{"compound": "cubic BaPPd", "space_group": "P2_13, cubic", "system": "P_i⁰, supercell of 24 atoms", "method": "HISS", "density of states within about 0.4 eV of the Fermi level [states/eV per atom]": 0.314}
{"compound": "FeSi-type GeRu", "method": "PBEsol+DMFT", "largest lasting moment of a d shell in the paramagnet [μB]": 0.081, "largest instantaneous moment of a d shell [μB]": 1.461}
{"compound": "hexagonal Au3Zn", "space_group": "P-6m2, hexagonal", "method": "LDA", "density of states within about 0.2 eV of the Fermi level [states/eV per atom]": 0.303, "mean Fermi velocity [10⁵ m/s]": 9.860}
{"compound": "tetragonal Au4HfMg3 (110)", "space_group": "P4/mmm, tetragonal", "system": "film 11.4 angstroms in thickness", "method": "r2SCAN", "work function [eV]": 4.08}
{"compound": "rhombohedral Pt3Ru2 (10-11)", "space_group": "R-3m, rhombohedral", "system": "film 7.0 angstroms in thickness", "method": "PBEsol", "density of states within about 0.2 eV of the Fermi level [states/eV per atom]": 1.230}
{"compound": "orthorhombic CsGdTe3Zn", "space_group": "Cmcm, orthorhombic", "system": "P_Te (4-fold site), 1/18 substitution", "method": "PBEsol", "lattice constant a [Å]": 4.323, "lattice constant b [Å]": 16.78, "lattice constant c [Å]": 11.44, "mean distance from the doped site to its 4 nearest neighbours [Å]": 2.584, "change in volume per atom [%]": -2.360}
{"compound": "cubic BiCs2F6 (111)", "space_group": "Fm-3m, cubic", "system": "film 21.5 angstroms in thickness", "method": "PBEsol", "remark": "doubtful: the average over energy may be far from the value at the Fermi level itself, and can even change the other way", "density of states within about 0.2 eV of the Fermi level [states/eV per atom]": 0.542}
{"compound": "tetragonal Nb4PtTa5 (101)", "space_group": "P4/mmm, tetragonal", "system": "film 9.6 angstroms in thickness", "method": "HSE06", "calculated band gap [eV]": 0.00}
{"compound": "BaRh2GeP", "space_group": "I4mm", "method": "HSE12s+SOC", "density of states within about 0.2 eV of the Fermi level [states/eV per atom]": 0.315}
{"compound": "monoclinic Ni7Zn3", "space_group": "C2/m, monoclinic", "method": "HSE06", "density of states within about 0.2 eV of the Fermi level [states/eV per atom]": 0.282, "spin polarisation near the Fermi level [%]": -31.03, "largest spin moment on one atom [μB]": 0.835}
{"compound": "D022 VAl3", "space_group": "I4/mmm", "system": "Co substituting for Al (site 2 of 2), 1 in 27", "method": "PBEsol", "spin polarisation near the Fermi level [%]": -11.01, "net spin moment of the cell [μB]": 1.834, "largest spin moment on one atom [μB]": 0.665}
{"compound": "Hf4SiN2", "space_group": "Cmcm", "system": "neutral Hf interstitial, 42-atom cell", "method": "PBEsol", "density of states within about 0.4 eV of the Fermi level [states/eV per atom]": 0.375}
{"compound": "4H-Ge", "system": "Mo_Ge (site 2 of 2), 1/32 substitution", "method": "TM", "remark": "doubtful: it includes the strain energy of another functional's geometry", "substitution energy [eV]": 3.09}
{"compound": "trigonal Ge2MgSrZn2 (11-20)", "space_group": "P-3m1, trigonal", "system": "film 4.3 angstroms in thickness", "method": "PBEsol", "surface energy [J/m2]": 0.80}
{"compound": "orthorhombic Al7CuNiPt3", "space_group": "Amm2, orthorhombic", "system": "V_Al⁰ (site 3 of 5), 24-atom simulation cell, with respect to the elemental phases", "method": "PBEsol", "formation energy [eV]": 3.24}
{"compound": "RbCaVI4Cl2", "space_group": "C2", "method": "PET-OMat-S (machine-learned potential)", "transverse speed of sound in a polycrystal [km/s]": 0.980, "elastic Debye temperature [K]": 95.33}
{"compound": "trigonal Al2GaN2P", "space_group": "P3m1, trigonal", "system": "P_i⁰, supercell of 24 atoms", "method": "r2SCAN", "largest shift of a host atom [Å]": 0.807}
{"compound": "CaNi2Zn3", "space_group": "P6/mmm", "system": "Fe substituting for Ni, 1 in 12", "method": "r2SCAN+rVV10", "remark": "doubtful: it includes the strain energy of another functional's geometry", "substitution energy [eV]": 1.12}
{"compound": "monoclinic OSSi2Sr6", "space_group": "C2/m, monoclinic", "method": "r2SCAN", "bulk modulus [GPa]": 41}
{"compound": "tetragonal AsCuGa2Te2 (100)", "space_group": "I-4m2, tetragonal", "system": "film 4.2 angstroms in thickness", "method": "HSE06", "calculated smallest direct gap [eV]": 1.060}
{"compound": "InAl2BN4", "space_group": "P-42m", "method": "r2SCAN", "lattice constant a [Å]": 4.380, "lattice constant c [Å]": 4.273}
{"compound": "tetragonal GaIn2SeTe2 (100)", "space_group": "I4mm, tetragonal", "system": "film 6.3 angstroms in thickness", "method": "r2SCAN", "density of states within about 0.2 eV of the Fermi level [states/eV per atom]": 0.262}
{"compound": "monoclinic Br2CaH2O2Pb", "space_group": "Cm, monoclinic", "system": "Te_Br (site 2 of 2), 1/8 substitution", "method": "HSE06", "remark": "doubtful: it includes the strain energy of another functional's geometry", "substitution energy [eV]": 2.98}
{"compound": "monoclinic Cl6RbV (010)", "space_group": "C2/m, monoclinic", "system": "film 17.2 angstroms in thickness", "method": "PBEsol", "surface energy [J/m2]": 0.04}